First-principles data

SrCaZnBiAs (Cmc21) | r²SCAN | E_form -1.02 eV per atom
pyrite-type silica, pressurized to 1.5 GPa | AM05 | static dielectric constant κ 14.4 [experiment: SiO2 (amorphous, fused quartz) at ambient pressure: static permittivity = 3.78 (at 1 kHz)]
Au4In7Sb (P-43m) | PBEsol | longitudinal wave velocity of the polycrystalline aggregate 3.084 km s⁻¹ | transverse elastic wave velocity in the polycrystal 1.346 km s⁻¹ | elastic-constant Debye temperature T_D 157.5 K
MoWAl (Fmm2) | PBEsol | intrinsic resistivity at 300 K 49.8 micro-ohm cm